DFT results

r²SCAN+rVV10 run on strontium palladium antimonide SrPdSb2 (Cmcm) finished: mean Bader atomic volume of strontium = 20.5 Å^3, mean Bader atomic volume of palladium = 22.7 Å^3, mean Bader atomic volume of antimony = 31.6 Å^3